Calculated properties

Task: estimate the r²SCAN result for an In atom (bonded to 5 O; to 6 O without the defect; 2.44 Å from the defect) at an O vacancy (charge +2; the missing O was bonded to 3 In; nearest metals In at 1.9 Å, In at 2.3 Å, In at 2.4 Å, In at 3.1 Å and Ga at 3.2 Å) in amorphous indium gallium oxide with an atomic In:Ga ratio of 1:1 (remark: such values missed their lab check, which had only other elements; a learned potential made the glass).
Answer: quadrupole coupling C_Q of ¹¹⁵In -182 MHz and field-gradient asymmetry η 0.77

Task: estimate the rev-vdW-DF2 result for the reaction Ru(Me-amd)2(CO)* → Ru(Me-amd)(CO)* + Me-amd* on Ru(10-11) (Me-amd: N,N'-dimethylacetamidinate) (remark: this method puts whole depositions too far uphill; close to its periodic image, so may depend on the cell's size).
Answer: reaction energy (each species adsorbed separately) -0.58 eV

Q: What does transition-state theory on r2SCAN+rVV10 give for the reaction C4H7O2* + H* → C3H8 + CO2* at a full inhibitor layer of butanoic acid (bound by nPrCOOH + OH* → C4H7O2* + H2O; 5.0 per nm²) on amorphous HfO2 film surface with an areal OH density of 6.7/nm² (surface cell area 1.19 nm²) (remark: this method missed its lab check on layers' densities and losses; a product that is written as adsorbed lies loose; one patch of a glass that a learned potential made; other bonds change too; the loss may only thin the layer; with estimated vibrations)?
A: The log10 of the net rate per site in s⁻¹, ignoring competing reactions (150 °C) is -22.1, the log10 of the net rate per site in s⁻¹, ignoring competing reactions (250 °C) is -15.3, the log10 of the net rate per site in s⁻¹, ignoring competing reactions (350 °C) is -10.7 and the log10 of the net rate per site in s⁻¹, ignoring competing reactions (450 °C) is -7.4.

Q: What does r2SCAN+rVV10 give for a full inhibitor layer of 1-hexene (bound by BuCHCH2 → C6H11* + ½ H2) on clean Cu(111) surface (supercell area 1.48 nm², surface density 2.7 molecules per nm²) (remark: the full layer is unfavourable at 200 °C and 100 Pa)?
A: The diameter of the widest opening once the most weakly held molecule is removed is 5.1 Å, the fraction of the surface covered by the molecules' van der Waals spheres is 0.89, the diameter of the widest opening is 2.5 Å and the mean height of the molecules' top atoms above the surface is 6.0 Å.

Task: estimate the scalar-relativistic MP2 result for the Sc–Lu pair (neutral atoms, isolated) (lowest electronic state found, relative to the separated-atom limit) (remark: not checked against measurements).
Answer: interaction energy (1 Å apart) 128.1 eV, interaction energy (1.1 Å apart) 81.50 eV, interaction energy (1.2 Å apart) 52.40 eV, interaction energy (1.3 Å apart) 33.96 eV, interaction energy (1.8 Å apart) 3.175 eV and interaction energy (2 Å apart) 0.828 eV

Task: estimate the optB88-vdW//r2SCAN+rVV10 result for the reaction [C2H5O]* + Ru(tmm)(CO)3 → [C2H5O]Ru(tmm)(CO)2* + CO (Ru(tmm)(CO)3 = tricarbonyl(trimethylenemethane)ruthenium) at a full inhibitor layer of ethanol (bound by EtOH + OH* → C2H5O* + H2O; 5.4 per nm²) on amorphous Al2O3 film surface with an areal OH density of 7.2/nm² (surface cell area 1.11 nm²) (remark: not checked against measurements; one patch of a glass that a learned potential made; the slab has a lower form).
Answer: transition-state energy (relative to the separated reactants) 1.32 eV, activation barrier (from the adsorbed state) 2.07 eV, reaction energy (from the separated reactants to the adsorbed products) 1.30 eV and reaction energy (from the separated reactants to the separated products) 1.32 eV

Task: estimate the scalar-relativistic r2SCAN result for the Rh–Pb pair (neutral atoms, isolated) (lowest-energy electronic solution found, classical scattering integral over the repulsive part of the pair potential, Rh impact on Pb at rest, energy as E_lab) (remark: not checked against measurements).
Answer: nuclear stopping cross section (at 150 eV) 378 eV Å², nuclear stopping cross section (at 449 eV) 744 eV Å², nuclear stopping cross section (at 1497 eV) 1430 eV Å² and nuclear stopping cross section (at 4490 eV) 2410 eV Å²

Task: estimate the PBE0-D3(BJ) on r2SCAN+rVV10 geometries result for one He atom in hydrogenated amorphous silicon carbon nitride (SiCN:H) with 39 at.% H (model composition Si36N22C28H54) (most stable location in one simulation box, center-to-nearest-atom distance in undisturbed glass: 2.68 Å, shortest contact: He···H 2.68 Å) (remark: not checked against measurements; the glass is a bond-switching model).
Answer: solution energy (from the free gas, negative if bound) -0.04 eV

Q: What does PBEsol on HSE06 geometries give for C on Si's site next to N on O's site in alpha-quartz SiO2 [P3221] (charge 0, spin 1/2, about C1 symmetry, nucleus: C with 3 O at 1.39 Å and 1 N at 1.43 Å, part of the defect, 1.43 Å from the atom with the most spin)?
A: The isotropic ¹³C hyperfine coupling a is -25.0 MHz, the axial ¹³C hyperfine coupling b (A∥ = a + 2b) is 1.97 MHz and the net spin on the atom (in its Voronoi cell) is -0.005 electrons.

Q: What does B3LYP-D4/C-PCM give for the first intermediate in the aqueous cleavage of the Si-Ge bond of Si(GeH3)(OH)2-GeH3 (a cluster model of SiGe) by HO2⁻ (keeping its O-O bond) (3 further explicit waters, etchant at 1 mol/L, associative path; at this point: adduct)?
A: The Si-Ge distance (bond to the leaving group) is 2.515 Å.

Task: estimate the HSE06 on r2SCAN geometries result for a Zn atom (neighbours O at 1.86, 1.88 and 1.98 Å; nearest metal Zn at 2.89 Å; 2.18 Å from the defect) at an O vacancy (charge +1; the missing O was bonded to 2 In, 1 Ga and 1 Zn; nearest metals Zn at 2.2 Å, In at 2.2 Å, In at 2.4 Å, Ga at 2.8 Å and Zn at 3.2 Å) in amorphous InGaZnO4 (remark: not checked against measurements; a learned potential made the glass; it may ionize in a larger cell; the isotropic part lacks core polarization; this form is never the stable one in HSE06).
Answer: isotropic ⁶⁷Zn hyperfine coupling 37.2 MHz, principal ⁶⁷Zn hyperfine value (smallest in size) 33.1 MHz, principal ⁶⁷Zn hyperfine value (middle in size) 35.5 MHz and principal ⁶⁷Zn hyperfine value (largest in size) 43.0 MHz

Task: estimate the binary-encounter-Bethe (BEB) theory on Hartree-Fock orbitals with an ωB97M-V threshold result for gaseous IrF2Cl2 (name: dichlorodifluoroiridium) (remark: not checked against measurements; its ionization threshold is unsure; Hartree-Fock's electronic state may differ from DFT's).
Answer: electron-impact ionization rate coefficient (Maxwellian electrons, kT = 2 eV) 8.5e-17 m³/s, electron-impact ionization rate coefficient (Maxwellian electrons, kT = 3 eV) 1e-15 m³/s, electron-impact ionization rate coefficient (Maxwellian electrons, kT = 5 eV) 9.3e-15 m³/s and electron-impact ionization rate coefficient (Maxwellian electrons, kT = 10 eV) 6.1e-14 m³/s

Task: estimate the r2SCAN ΔSCF on r2SCAN+rVV10 geometries result for an S atom (bonded to H and C, and to Si of the surface) of intact adsorbed MeSH on bare Si(100), with buckled dimers (p(2×2)) (coverage 0.85 per nm²) (remark: its lab check passed, but had no case like this; at best metastable, as a reacted form is lower).
Answer: core-level S 2p3/2 binding energy (from the vacuum level of the adsorbate-free surface, calibrated to one measured line) 169.41 eV

Task: estimate the r2SCAN on r2SCAN+rVV10 geometries result for a Zr atom (bonded to 4 N) of gaseous tetrakis(diethylamido)zirconium (Zr(NEt2)4) (isolated molecule).
Answer: Bader charge of Zr (ground state) 2.34 e and Bader charge of Zr (with the core hole, counting its charge) 2.24 e

Task: estimate the r2SCAN-D4/SMD//B3LYP-D4 with no outer waters result for the aqueous conversion of [Cu(SO4)(OH)(H2O)3]⁻ (square pyramidal, doublet, ligand bound by 1 sulfuryl O) to [Cu(SO4)(OH)(H2O)2]⁻ (square pyramidal, doublet, ligand bound by 2 sulfuryl O) (balanced by liquid water; ligand, in any protonation state: sulfate) (remark: not checked against measurements).
Answer: standard Gibbs energy change at 25 °C -0.1 kJ/mol

Q: What does r2SCAN+rVV10 give for the removal of one surface atom as GeBr4(g) on Si0.5Ge0.5(100)-(2×1) with one H per dimer atom, after substituting Br for 3.3 H per nm² (1.23 nm² supercell) (remark: not checked against measurements; an upper bound; one random arrangement of the alloy)?
A: The removal energy (at the easiest site found, with any ligands taken from the surface) is 7.61 eV.